First-principles data

* stibnite antimony sulfide, substitutional Mg on the Sb site, 4c (0.03, 0.25, 0.17): r2SCAN+rVV10 with HSE06 band edges ε(-1/+1) − Ev 0.49 eV, Ec − ε(-1/+1) 1.34 eV